DFT (PBEsol) predicts that AlCr2Ti2C3 MAX phase has a near-Fermi-level density of states (DOS, window half-width ≈ 0.4 eV) of 0.556 states/eV per atom, a spin polarization P close to the Fermi level of 18.52 % and a highest spin magnetic moment among all atomic sites of 0.790 μB.